DFT results

- clean Ru(0001), bis(cyclopentadienyl)cobalt adsorbed on a full inhibitor layer of (dimethylamino)trimethylsilane (bound by SiMe3(NMe2) → SiC5H14N* + ½ H2; 1.9 per nm²), less one molecule per cell,, 1.57 nm² cell: r²SCAN+rVV10 closest C···Ru contact, C of the molecule to Ru of the surface 2.24 Å, h(Co) of the precursor above the uppermost heavy atom of the unperturbed layer -0.6 Å, net Bader charge of the adsorbed molecule -0.28 e